First-principles data

According to r²SCAN, Mn3GeH (Pm-3m) has a spin polarisation of the current, negative for the minority spin of 0.0 %, a lowest plasma frequency of any direction of 3.08 eV, a highest plasma frequency of any direction of 3.08 eV, a resistivity times mean free path of 18.7 10⁻¹⁶ Ω m², a resistivity times mean free path, along the best axis of 18.7 10⁻¹⁶ Ω m² and a resistivity times mean free path, along the worst axis of 18.7 10⁻¹⁶ Ω m².

At the r²SCAN level, Li<sub>7</sub>Pb<sub>2</sub> intermetallic (P-3m1) shows a highest vibration at Γ, without the longitudinal shift of 351 cm⁻¹, a lowest optical vibration of 45 cm⁻¹ and a root-mean-square frequency of the vibrations of 251 cm⁻¹.

According to r2SCAN, from the optical spectrum, In<sub>2</sub>SbTe<sub>2</sub> (I4/mmm) has a plasma energy of the free electrons of 6.01 eV.

According to r2SCAN+rVV10, barium platinum antimonide (BaPtSb<sub>2</sub>) (Cmcm) has a formation energy of -0.95 eV/atom.

According to r²SCAN, CdGeO<sub>3</sub> (C2/c) has a mean electron effective mass of 0.29 m_e.

According to r²SCAN, BaGaSn intermetallic (P6<sub>3</sub>mc) has a lowest plasma frequency of any direction of 2.66 eV, a highest plasma frequency of any direction of 3.85 eV, a root-mean-square Fermi velocity of 5.32 10⁵ m/s, a resistivity times mean free path of 27.9 10⁻¹⁶ Ω m², a resistivity times mean free path, along the best axis of 17.6 10⁻¹⁶ Ω m² and a resistivity times mean free path, along the worst axis of 39.2 10⁻¹⁶ Ω m².

At the r²SCAN level, NaBi(CO<sub>3</sub>)<sub>2</sub> (R-3) shows a density of 4.71 g/cm³, an energy above competing phases of -6 meV/atom and a cohesive energy of 5.15 eV/atom.

According to r2SCAN, of the electrons alone, at long wavelengths, sodium hafnium nitride (NaHf<sub>2</sub>N<sub>3</sub>) (Immm) has a refractive index of 2.852 and a birefringence of 0.353.